First-principles data

| formula | symmetry | theory | result |
|---|---|---|---|
| Cl6Na2RbSb | R3, no. 146 | r2SCAN+rVV10 | nearest neighbours (Sb–Cl) 2.60 Å; nearest neighbours (Na–Cl) 2.70 Å; nearest neighbours (Rb–Cl) 3.17 Å |
| CaCuGa4 | Cmcm, no. 63 | r2SCAN meta-GGA | shear modulus 39.8 GPa; Young's modulus 100 GPa; Poisson ratio 0.26; density 5.97 g/cm³; hydrostatic bulk modulus 68.6 GPa; universal anisotropy index 0.34 |
| Br3H | P-1, no. 2 | r2SCAN+rVV10 | volume 26 Å³/atom |
| MgVRh4Ga2 | P4/mmm | r2SCAN meta-GGA | nearest neighbours (Rh–Ga) 2.59 Å; nearest neighbours (V–Rh) 2.59 Å; nearest neighbours (Mg–Rh) 2.64 Å |
| Br4Hg7P6 | P21/c, no. 14 | r2SCAN meta-GGA | mean Bader basin volume (Hg) 25.9 Å³; mean Bader basin volume (P) 20.4 Å³; mean Bader basin volume (Br) 34.1 Å³ |
| Y2Rh5AgB2 | P4/mbm | r2SCAN meta-GGA | absorption of a small sphere in water (400 to 700 nm) 17 μm²/μm³; absorption of a small sphere in water (700 to 1350 nm) 4.2 μm²/μm³ |
| NaMoCl6 | P42/m | r2SCAN+U+rVV10 | Neel temperature 3.2 K; mean field temperature 11 K; Curie Weiss temperature -4.5 K; magnon bandwidth 7.5 meV; fastest magnon speed 4.9 km/s |
| At2HLa | P63/mmc, no. 194 | r2SCAN+rVV10 shifted to the HSE06 gap | refractive index at 589 nm (across c) 2.51; refractive index at 589 nm (along c) 2.53 |
| MnRb2S2Se | C2/m, no. 12 | r2SCAN+rVV10 | net moment 0.0 μB/atom |
| KHgAlF6 | P-31c | r2SCAN shifted to the HSE06 gap | refractive index at long wavelengths 1.44; electronic permittivity 2.08; refractive index at 589 nm 1.45; birefringence at long wavelengths 0.042; birefringence at 589 nm 0.045; Abbe number 61 |
| K2LiRh3F12 | R-3m | r2SCAN meta-GGA | hole mass (in the ab plane) 6.7 m_e; hole mass (along c) 33 m_e |
| Ba5Sb2 | C2/c, no. 15 | r2SCAN+rVV10 | energy above hull 25 meV/atom; cohesive energy 3.33 eV/atom; density 4.66 g/cm³; formation energy with spin-orbit coupling -0.939 eV/atom |